Formula  Space group  System  Method  Result
Mo3S4Te2  -  neutral S vacancy (site 3 of 4) in a sheet, 27-atom cell  HSE  computed maximum bandgap in the neighbourhood of the Fermi energy 1.156 eV; computed energy of the lowest unoccupied state relative to the highest occupied state 1.156 eV
ordered AlAs0.5P0.5  P3m1  (11-20) surface plane, 7.9 Å slab  DFT-LDA  conduction band minimum below the vacuum level 3.97 eV